Crystal; System; Functional; Remark; Result
InGaZnO4 quenched into the amorphous state at 3 K ps⁻¹; "O atom (bonded to 1 In and 3 Zn; 3.98 Å from the defect) at interstitial H (charge -1; as a hydroxyl; nearest metals Ga at 2.4 Å, Zn at 2.5 Å, Zn at 2.9 Å, Zn at 2.9 Å and Ga at 3.1 Å)"; LAK on r²SCAN geometries; "such values missed their lab check; a learned potential made the glass; metals trap two of the electrons, and in HSE06 such forms are almost never as stable as charge +1"; quadrupole coupling C_Q of ¹⁷O 2.10 MHz
amorphous SiO2 film surface with an areal OH density of 4.1/nm²; reaction O-H* + Hf(OiPr)4 → O-Hf(OiPr)3* + iPrOH (Hf(OiPr)4 = tetraisopropoxohafnium), simulation cell cross-section 1.45 nm²; HSE06-D3(BJ)//r²SCAN+rVV10; "not checked against measurements; one patch of a glass that a learned potential made; the slab has a lower form"; "reaction energy (from the separated reactants to the adsorbed products) -2.17 eV; reaction energy (from the separated reactants to the separated products) -1.34 eV; desorption energy of the gaseous product 0.83 eV"